First-principles data

TlNiRhCl6 (P-31m); rev-vdW-DF2; highest spin moment of any atom 1.391 Bohr magnetons
Ba2CuFeO3S (P4/nmm); DFT-HSE06; highest spin moment of any atom 4.138 Bohr magnetons
Gd2Mn2O7 (gadolinium manganese oxide) (C2/m), -3.6% uniaxial strain parallel to [100]; DFT-HSE06; highest spin moment of any atom 6.864 Bohr magnetons
CoGa2S4 (I-4), spins parallel; DFT-HSE06; highest spin moment of any atom 2.472 Bohr magnetons
C14H22CuN4 (P-1); rVV10; highest spin moment of any atom 0.550 Bohr magnetons
ScBiFe2O6 (scandium bismuth iron oxide) (R3), ferromagnetically ordered; DFT-r2SCAN; highest spin moment of any atom 3.880 Bohr magnetons
BaFe2P4O14 (C2/c); rev-vdW-DF2 (remark: not the ground state); highest spin moment of any atom 4.084 Bohr magnetons
AmOBr (P4/nmm); MS-B86bl; highest spin moment of any atom 6.074 Bohr magnetons